Computed values

TPSSh predicts that a Cd atom occupying an Al lattice site in calcium titanate-type MgAl₂O₄ (1 out of 20) has a calculated max. energy gap near E_F of 4.915 eV, a calculated ε(lowest unoccupied) − ε(highest occupied) of 0.999 eV, a net spin magnetisation per cell of 1 μB and a max. atomic spin moment m_s of 0.317 μB.
r²SCAN+rVV10 gives ordered WSe₀.₇₅Te₁.₂₅ in P3m1 a calculated max. energy gap near E_F of 0.743 eV and a calculated ε(lowest unoccupied) − ε(highest occupied) of 0.743 eV.
HISS predicts that TiSn₃S₂Se₆ in P3m1 has a calculated max. energy gap near E_F of 1.067 eV and a calculated ε(lowest unoccupied) − ε(highest occupied) of 1.067 eV.
r2SCAN gives a neutral La antisite on the Ba site in BaLa₂O₄ in Cmcm (periodic cell with 28 atoms) a calculated max. energy gap near E_F of 2.935 eV and a calculated ε(lowest unoccupied) − ε(highest occupied) of 0.000 eV.
r2SCAN gives a Pb atom occupying a Bi lattice site in LaBi₂O₄I in P4/mmm (1 out of 8) a calculated max. energy gap near E_F of 1.746 eV and a calculated ε(lowest unoccupied) − ε(highest occupied) of 0.000 eV.
HSE06 predicts that a Si atom occupying a Sb lattice site (6-fold site) in a sheet of ordered BiSbS₁.₅Se₁.₅ (1 out of 12) has a calculated max. energy gap near E_F of 1.320 eV and a max. atomic spin moment m_s of 0.077 μB.
r2SCAN gives a neutral Te vacancy in Cd7Se5Te2 in I-4m2 (28-atom cell) a calculated max. energy gap near E_F of 1.034 eV and a calculated ε(lowest unoccupied) − ε(highest occupied) of 1.034 eV.
PBEsol predicts that a Sb atom occupying a Cu lattice site in ilmenite-type CuVO₃ in R3̄ (1 out of 8) has a calculated max. energy gap near E_F of 0.203 eV and a calculated ε(lowest unoccupied) − ε(highest occupied) of 0.000 eV.